Calculated properties

Calculations on KClO4 (C2/c) with DFT (r2SCAN) yield an E_form of -0.72 eV per atom. Measurements on KClO4 (Pnma) find a formation enthalpy of -432.75 kJ/mol (298 K).

Calculations on HgMnS₂ (R3m) with hybrid DFT (HSE06) yield a calculated E_g (direct) of 1.63 eV.

With DFT (r2SCAN), we obtain for Ho6Bi2ON (Fm-3m) a mass density of 11.04 g cm⁻³, an E_hull (compound itself excluded from the hull) of 249 meV/atom and a total DOS at the Fermi energy of 0.95 per eV per atom.

With DFT (r2SCAN), we obtain for Na₂CdS₂ (P4₂/nmc) a mass density of 3.10 g cm⁻³, an E_hull (compound itself excluded from the hull) of 126 meV/atom and a cohesion energy of 2.82 eV per atom.

With DFT (r2SCAN), we obtain for LiB2O2N (Cc) a mass density of 3.06 g cm⁻³ and a cohesion energy of 6.08 eV per atom.

With r2SCAN+U, we obtain for NaCrF₃ (Pnma) an E_form of -2.81 eV per atom.

Calculations on KNaTa₂O₆ (R3) with DFT (r2SCAN) yield a V/N of 14.0 Å³ per atom.

Calculations on BeB2 (P63/mmc) with DFT (PBE) yield a V/N of 6.5 Å³ per atom.

Calculations on cobalt metagermanate (CoGeO₃) (Cmmm) with r2SCAN+U yield a mass density of 6.12 g cm⁻³.

Calculations on Ra₃MoO₆ (R3̄) with DFT (r2SCAN) yield a V/N of 18.0 Å³ per atom.

Calculations on rubidium hexafluorobismuthate (RbBiF₆) (R3̄m) with DFT (PBE) yield a mass density of 4.32 g cm⁻³, an E_hull (compound itself excluded from the hull) of -203 meV/atom and a cohesion energy of 3.49 eV per atom.

With hybrid DFT (HSE06), we obtain for Ca₄SbPO (I4mm) a calculated E_g of 1.86 eV.

Calculations on ZnMnO₃ (R3̄) with DFT (r2SCAN) yield a max. atomic moment of 2.52 Bohr magnetons and a saturation magnetisation μ_0M_s of 0.72 T.

With r2SCAN+rVV10, we obtain for K₂InCl₄F (P4/mmm) a net magnetic moment μ of 0.00 μ_B/atom.

With r2SCAN+U with independent particles and HSE06's gap, where absorption reaches 1 per μm, we obtain for nickel diphosphate (Ni₂P₂O₇) (P3̄1m) (gap: HSE06, wavelength: 589, thickness: 500) (remark: by direct transitions alone, 0.05 eV above the indirect gap) a photon energy at which the absorption coefficient reaches 1 μm⁻¹ of 5.42 eV.

Calculations on MoOCl3 (P42nm) with r2SCAN+rVV10 yield a V/N of 22.2 Å³ per atom.

Calculations on matlockite lead fluorochloride with DFT (r2SCAN) yield an E_form of -2.04 eV per atom. Experiment gives PbClF (P4/nmm) a formation enthalpy of -534.7 kJ/mol (298 K).

With hybrid DFT (HSE06), we obtain for ordered Mg₀.₅Hg₀.₅O (R3̄m) a calculated E_g of 3.21 eV.

Calculations on Li₄CaAs₂ (R3̄m) with DFT (r2SCAN) yield an E_form of -0.99 eV per atom.

Calculations on Sr4HfN4 (P-1) with DFT (PBE) yield a V/N of 19.8 Å³ per atom.

Calculations on HoCu₂Ge₂ (I4/mmm) with DFT (r2SCAN) yield a V/N of 16.5 Å³ per atom.

With r2SCAN+U, we obtain for Mg2CoF6 (P42/mnm) (remark: the magnetic order is undecided) a max. atomic moment of 2.65 Bohr magnetons, a saturation magnetisation μ_0M_s of 0.35 T and a magnetic energy difference ΔE = E_other − E_FM (lowest-energy other order) of 0.0 meV per magnetic atom.

With r2SCAN+D3, we obtain for calcium hydroxybromide (Ca(OH)Br) (P6₃mc) a mass density of 3.34 g cm⁻³ and an E_hull (compound itself excluded from the hull) of -67 meV/atom.

Calculations on Li3LaI6 (C2) with r2SCAN+rVV10 yield an E_form of -1.49 eV per atom.

Calculations on AlB2-type ScZn₂ with DFT (PBE) yield a net magnetic moment μ of 0.00 μ_B/atom.

With DFT (PBE), we obtain for CeSc3(BO3)4 (R32) an E_form of -3.01 eV per atom.

Calculations on Zn2Be3Si5N10 (P1) with DFT (r2SCAN) yield a net magnetic moment μ of 0.00 μ_B/atom.

With DFT (PBEsol), we obtain for HoHg₂ (P6̄2m) an E_form of -0.54 eV per atom.

With GW (G₀W₀@r2SCAN), we obtain for CsBH₄S₄ (Cc) (start: r²SCAN) a calculated E_g of 6.49 eV.

Calculations on ThCu₂Sn₂ (P4/nmm) with DFT (r2SCAN) yield a rigidity modulus of 31 GPa and a Young's modulus of elasticity of 84.4 GPa.

Calculations on Cs3LiPb4 (Cmcm) with DFT (PBE) yield a V/N of 49.1 Å³ per atom.

With r2SCAN+rVV10, we obtain for TlInSi₂Se₆ (Fdd2) an E_form of -0.58 eV per atom.